rhombohedral intermetallic BaNiSn₂ in R3̄m, no. 166 by DFT (PBEsol) → electrical resistivity at 300 K 20.4 uOhm cm
orthorhombic intermetallic Ti₃LiAl₂ in Cmmm, no. 65 by r2SCAN meta-GGA → electrical resistivity at 300 K 38.5 uOhm cm
orthorhombic ZrPdGeSi in Pmn2₁, no. 31 by DFT (PBEsol) (remark: doubtful) → electrical resistivity at 300 K 73.8 uOhm cm
hcp Cd in P63/mmc, -2.25% uniaxial strain along [11-20], other dimensions held by DFT (PBEsol) → electrical resistivity at 300 K 6.4 uOhm cm; vs experiment: unstrained Cd (P63/mmc): resistivity 7.6 μΩ cm (293 K)
orthorhombic intermetallic ZrRuRhZn in Pmmm, no. 47 by r2SCAN meta-GGA → electrical resistivity at 300 K 17.9 uOhm cm
orthorhombic WGeSi in Cmmm, no. 65 by r2SCAN meta-GGA → electrical resistivity at 300 K 15.0 uOhm cm
tetragonal intermetallic TaIrRhIn in I4̄m2, no. 119 by DFT (PBEsol) → electrical resistivity at 300 K 36.0 uOhm cm
tetragonal intermetallic Nb₂Rh in I4/mcm, no. 140 by r2SCAN meta-GGA → electrical resistivity at 300 K 59.9 uOhm cm